formula & space group & system & theory & mean atomic volume [Å3/atom] \\
\hline
Na₂Ga₂OSe₃ & C2, monoclinic & -1% uniaxial strain along [010] & PBEsol & 22.0 \\